Computed values

formula & space group & case & functional & remark & result \\
\hline
V$_{6}$RhCu & Pm$\bar{3}$, #200 & neutral missing Rh atom, 32-atom supercell & HSE06 & - & density of electronic states g(E) within roughly 0.4 eV on either side of the Fermi level 0.776 states/eV per atom \\
Sr$_{2}$Zn$_{3}$Al$_{4}$Si & P$\bar{4}$m2, #115 & neutral missing Al atom (site 1 of 3), 30-atom supercell & HSE06 & - & density of electronic states g(E) within roughly 0.4 eV on either side of the Fermi level 0.312 states/eV per atom \\
HfZrTiN$_{3}$ & P$\bar{6}$m2, #187 & substitutional O on the N site (next to 3 Hf, 2 N and 3 Ti), 1 out of 24 & r2SCAN & - & density of electronic states g(E) within roughly 0.4 eV on either side of the Fermi level 0.293 states/eV per atom \\
MgYAu$_{2}$ & P6$_{3}$/mmc, #194 & substitutional In on the Mg site, 1 out of 8 & HSE06 & - & density of electronic states g(E) within roughly 0.4 eV on either side of the Fermi level 0.436 states/eV per atom \\
Ti$_{6}$FeIn$_{2}$ & P$\bar{6}$2m, #189 & neutral Ti interstitial, 27-atom supercell & PBEsol & - & density of electronic states g(E) within roughly 0.4 eV on either side of the Fermi level 1.156 states/eV per atom \\
ScTiCu$_{4}$In$_{2}$ & P4/mmm, #123 & - & vdW-DF-C09 & - & density of electronic states g(E) within roughly 0.4 eV on either side of the Fermi level 0.634 states/eV per atom \\
NbW3 & P42/mmc & Ti substituting for Nb, 1 in 8 & r2SCAN+rVV10 & - & density of electronic states g(E) within roughly 0.4 eV on either side of the Fermi level 0.646 states/eV per atom \\
L12 TiIr$_{3}$ & Pm$\bar{3}$m, #221 & substitutional Lu on the Ti site, 1 out of 8 & vdW-DF2 & - & density of electronic states g(E) within roughly 0.4 eV on either side of the Fermi level 0.797 states/eV per atom \\
Ag$_{2}$Sn$_{2}$Si$_{3}$GeTe$_{8}$ & C2/m, #12 & - & r2SCAN & - & density of electronic states g(E) within roughly 0.4 eV on either side of the Fermi level 0.319 states/eV per atom; ΔE$_{mix}$ vs. P2/m AgSnGe$_{2}$Te$_{4}$ and P2/m AgSnSi$_{2}$Te$_{4}$ 1.618 meV atom⁻¹ \\
HfZr$_{7}$N$_{8}$ & P$\bar{6}$m2, #187 & substitutional O on the N site (site 1 of 4), doped with 12.5% oxygen & BEEF-vdW & - & density of electronic states g(E) within roughly 0.4 eV on either side of the Fermi level 0.305 states/eV per atom \\
La$_{2}$Pt$_{3}$Ga$_{4}$Al & P$\bar{4}$m2, #115 & - & HSE06 & - & density of electronic states g(E) within roughly 0.4 eV on either side of the Fermi level 0.476 states/eV per atom \\
BaCaPt$_{2}$Ga$_{2}$ & P$\bar{3}$m1, #164 & - & LDA & - & density of electronic states g(E) within roughly 0.4 eV on either side of the Fermi level 0.592 states/eV per atom \\
MgZr2Al & P4/mmm & - & TM & - & density of electronic states g(E) within roughly 0.4 eV on either side of the Fermi level 0.773 states/eV per atom \\
Pd$_{6}$Cu$_{2}$Ge & P$\bar{6}$2m, #189 & - & r2SCAN & - & density of electronic states g(E) within roughly 0.4 eV on either side of the Fermi level 0.524 states/eV per atom \\
Hf$_{5}$TiN$_{6}$ & P$\bar{6}$m2, #187 & - & r2SCAN+SOC & - & density of electronic states g(E) within roughly 0.4 eV on either side of the Fermi level 0.243 states/eV per atom \\
CoNiIn$_{6}$ & Pmn2$_{1}$, #31 & - & r2SCAN & doubtful: the average over energy may be far from the value at the Fermi level itself, and can even change the other way & density of electronic states g(E) within roughly 0.4 eV on either side of the Fermi level 0.447 states/eV per atom \\
Pd$_{6}$AuIn$_{8}$ & R$\bar{3}$, #148 & neutral Au on the Pd site, 30-atom supercell & PBEsol & - & density of electronic states g(E) within roughly 0.4 eV on either side of the Fermi level 0.331 states/eV per atom \\
Mg$_{2}$Ni$_{3}$B & R$\bar{3}$m, #166 & substitutional Pt on the Ni site, 1 out of 12 & rev-vdW-DF2 & - & density of electronic states g(E) within roughly 0.4 eV on either side of the Fermi level 0.459 states/eV per atom \\
HfRu$_{2}$FeC & P4/mmm, #123 & - & HISS & - & density of electronic states g(E) within roughly 0.4 eV on either side of the Fermi level 0.134 states/eV per atom \\
Sc$_{3}$Cu$_{4}$Si$_{4}$ & C2/m, #12 & - & r2SCAN+rVV10 & - & density of electronic states g(E) within roughly 0.4 eV on either side of the Fermi level 0.235 states/eV per atom \\
W$_{6}$Se$_{3}$S & Amm2, #38 & - & optB88-vdW & - & density of electronic states g(E) within roughly 0.4 eV on either side of the Fermi level 0.802 states/eV per atom \\
TiPt$_{3}$Te$_{8}$ & P$\bar{3}$m1, #164 & neutral missing Te atom (site 1 of 4), 36-atom supercell & HSE06+D3(BJ) & - & density of electronic states g(E) within roughly 0.4 eV on either side of the Fermi level 0.360 states/eV per atom \\
ScRh$_{2}$NiB & P4/mmm, #123 & - & r2SCAN+rVV10 & - & density of electronic states g(E) within roughly 0.4 eV on either side of the Fermi level 0.153 states/eV per atom \\
Ta$_{2}$NbSiC$_{4}$ & P3m1, #156 & - & r2SCAN+SOC & - & density of electronic states g(E) within roughly 0.4 eV on either side of the Fermi level 0.377 states/eV per atom \\